Calculations on manganese at an interstitial site in ferroelectric orthorhombic HfO₂ with HSE06 hybrid DFT (remark: this charge state isn't settled) yield a nearest-neighbour Mn–O distance, charge state -1 of 1.96 Å, a nearest-neighbour Mn–O distance, charge state -2 of 1.95 Å and a nearest-neighbour Mn–O distance, charge state -3 of 1.96 Å.